β-gallium(II) sulfide (P6₃/mmc), iron-on-gallium substitution, 1 of 16 replaced; PET-OMat-S (machine-learned potential) (remark: doubtful: it includes the strain energy of another functional's geometry); substitution energy 1.7 eV
orthorhombic palladium monosilicide, copper-on-palladium substitution, 1 of 16 replaced; SOGGA (remark: doubtful: it includes the strain energy of another functional's geometry); substitution energy 1.4 eV